Computed values

At the PBE level, NbBi (space group No. 109) (+0.8% biaxial strain in the (001) plane) shows a strain energy of 1.629 meV per atom and a mean in-plane stress σ∥ (positive = tensile) of 1.504 GPa.

According to PET-OMAD-S (machine-learned potential), NiAs-type PtSb (space group No. 194) (-1% biaxial strain in the (11-20) plane) has a strain energy of 2.545 meV per atom and a mean in-plane stress σ∥ (positive = tensile) of -1.950 GPa.

According to PET-OMat-S (machine-learned potential), calcite (calcium carbonate) (+1.6% biaxial strain in the (0001) plane, other dimensions held) has a strain energy of 3.933 meV per atom and a mean in-plane stress σ∥ (positive = tensile) of 2.991 GPa.

According to MACE-MPA-0+D3(BJ) (machine-learned potential), alpha-quartz BeF2 (space group P3121) (+2.25% shear strain between [11-20] and [0001]) has a strain energy of 0.618 meV per atom and a tangential stress of 0.746 GPa.